Computed values

LaTaN2O (space group Pmc21), (110) surface, 9.9 Å film
functional: r2SCAN meta-GGA
electron affinity: 3.50 eV

ScTiNi4Al2 (space group P4/mmm), Ta substituting for Ti, 1 in 4
functional: r2SCAN meta-GGA
lattice constant a: 4.196 Å
lattice constant c: 5.962 Å
mean distance from the doped site to its 8 nearest neighbours: 2.532 Å
change in volume per atom: 0.680 %

Ba4TaRu3O12 (space group R-3m), neutral Ba vacancy (site 1 of 2), 40-atom cell, from the pure elements
functional: DFT (PBEsol)
remark: doubtful
formation energy: 6.03 eV

rhombohedral Ba3Au4 (space group R-3), Cu dopant on an Au site (site 1 of 3), 1 of 16 replaced
functional: r2SCAN+SOC
density of states within about 0.4 eV of the Fermi level: 0.556 states/eV per atom

monoclinic In3Ga3B2As8 (space group Pm), Si dopant on an In site (site 1 of 3), 1 of 6 replaced
functional: r2SCAN meta-GGA
lattice constant a: 6.957 Å
lattice constant b: 3.934 Å
lattice constant c: 13.01 Å
mean distance from the doped site to its 4 nearest neighbours: 2.466 Å
change in volume per atom: -1.406 %

chalcopyrite CuInS2, Ru dopant on an In site, 1 of 8 replaced
functional: HSE06 hybrid DFT
net spin moment of the cell: 1 μB
largest spin moment on one atom: 0.823 μB

CsNa2H3 (space group Immm)
functional: BLYP+SOC
calculated band gap: 3.15 eV

monoclinic Zr2NiSi2 (space group C2/m), In dopant on a Si site (4-fold site), 1 of 12 replaced
functional: DFT (PBEsol)
remark: doubtful: the average over energy may be far from the value at the Fermi level itself, and can even change the other way
density of states within about 0.4 eV of the Fermi level: 0.553 states/eV per atom

Ti5Co6Cu (space group C2/m), neutral Co vacancy (14-fold site), 24-atom cell, from the pure elements
functional: r2SCAN meta-GGA
formation energy: 0.90 eV

WGaSe4 (space group C2/m)
functional: DFT-LDA
volume: 20.5 Å³ per atom

Nb6WRh (space group I4/mmm), neutral W vacancy, 32-atom cell, from the pure elements
functional: r2SCAN meta-GGA
formation energy: 2.23 eV

tetragonal TiMo2Ga2 (space group P4/mbm), (101) surface, 9.1 Å thick
functional: r2SCAN meta-GGA
remark: doubtful: the cells may differ in a second way, such as a distortion that only some of them made, so their differences needn't come from the stated change
density of states within about 0.2 eV of the Fermi level: 0.565 states/eV per atom

La4CoNi3O10 (space group P-1)
functional: DFT (PBEsol)
net magnetic moment: 0.21 μB per atom

La4Rh3 (space group I-43d), neutral La vacancy, 28-atom cell, La-rich
functional: PET-OMAD-S (machine-learned potential)
formation energy: 2.39 eV

rhombohedral La2O3 (space group R-3c), (0001) surface, 7.7 Å thick
functional: HSE06 hybrid DFT
surface energy: 0.99 J/m²

monoclinic InGa6Sb7 (space group Cm), neutral In-on-Ga antisite (site 5 of 6), pure-element reservoirs, 42-atom supercell
functional: HSE06 hybrid DFT
remark: doubtful: it includes the strain energy of another functional's geometry
formation energy: 0.13 eV

tetragonal W8Ru (space group I4/mmm), (110) surface, 13.3 Å thick
functional: PET-MAD-S 1.6 (machine-learned potential)
surface energy: 3.69 J/m²

SrScIn, slab cut parallel to the (100) plane, film thickness ~7 Å, plane indexed on the ordered lattice, Al replacing the outermost In atoms
functional: DFT (PBEsol)
work function: 3.21 eV

CuAuSn (space group F-43m), neutral Sn-on-Au antisite, 24-atom cell
functional: DFT-LDA
density of states within about 0.4 eV of the Fermi level: 0.364 states/eV per atom

cubic Bi5S8 (space group F-43m)
functional: DFT-LDA
density of states within about 0.4 eV of the Fermi level: 0.344 states/eV per atom

triclinic MgBeCd2Te4 (space group P1), P dopant on a Te site (site 1 of 4), 1 of 16 replaced
functional: MACE-MPA-0 (machine-learned potential)
substitution energy: 0.77 eV

Ni3Ge (space group I4/mmm), (100) surface, 7.2 Å film
functional: DFT-LDA
remark: doubtful: it includes the strain energy of another functional's geometry
surface energy: 2.37 J/m²

trigonal SrTa2O6 (space group P-31m), (10-11) surface, 10.4 Å thick
functional: r2SCAN+rVV10
ionization potential: 7.44 eV

La8Rh5Co (space group I-4), Pd substituting for Rh (site 1 of 2), 1 in 10
functional: PET-OMat-S (machine-learned potential)
substitution energy: -0.15 eV

ZnBr2, neutral Zn vacancy in a sheet, 36-atom simulation cell
functional: HISS
calculated gap between filled and empty levels: 2.429 eV

monoclinic CsKGeF6 (space group C2)
functional: HSE06 hybrid DFT
volume: 21.5 Å³ per atom

monoclinic Hf4ZrSe8Te2 (space group Cm), nanosheet, layer count 1
functional: HSE03
remark: doubtful: this k-mesh is coarse for a metal
ionization potential: 5.28 eV

monoclinic TeAsI (space group P21/m), neutral Te vacancy, pure-element reservoirs, 24-atom supercell
functional: SevenNet-0+D3(BJ) (machine-learned potential)
formation energy: 0.83 eV

monoclinic CdSr2Ca2O5 (space group Cm)
functional: MS0
remark: doubtful: it includes the strain energy of another functional's geometry
formation energy: -2.61 eV per atom

tetragonal MgPd8 (space group I4/mmm), (100) surface, 4.1 Å thick
functional: HSE06 hybrid DFT
remark: doubtful: it includes the strain energy of another functional's geometry
surface energy: 1.58 J/m²

cubic Cu6MoO8 (space group Pm-3), As dopant on an O site, 1 of 16 replaced
functional: r2SCAN meta-GGA
remark: doubtful: the cells may be in different spin or electronic states, so their differences needn't come from the stated change
density of states within about 0.4 eV of the Fermi level: 0.364 states/eV per atom
spin polarisation near the Fermi level: -15.12 %
net spin moment of the cell: 2.928 μB

In2GaAlS6 (space group C2/c)
functional: DFT (PBEsol)
mean electron effective mass: 0.28 electron masses